Simulation summary

In2Pb2Te3 [C2/c]; a learned potential, on a structure that the potential relaxed and DFT didn't; volume by a learned potential, on a structure that it relaxed and DFT didn't: 33.60 Å³ per atom; formation energy by a learned potential, on a structure that it relaxed and DFT didn't: -0.225 eV per atom; energy above rivals by a learned potential, on a structure that it relaxed and DFT didn't: 114 meV per atom
IrAlTeO6 [P42nm]; HSE; calculated least direct gap: 1.98 eV; density: 7.93 g/cm³
ZnNi3C [Pm-3m]; r²SCAN; bulk modulus: 214 GPa
GaPdLi [P3m1]; r²SCAN; shear modulus: 29 GPa; Young's modulus: 80 GPa
Si3O6I [C2/m], non-spin-polarized; r²SCAN+rVV10; formation energy: -2.69 eV/atom
cubic thulium dihydride; GGA-PBEsol; shear modulus: 59 GPa; Young's modulus: 147 GPa
TaAu2CuTe4 [P-42m]; r²SCAN; volume: 29.4 Å³/atom
Zn2CdMgTe4 [Cm]; r²SCAN+rVV10; volume: 31.2 Å³/atom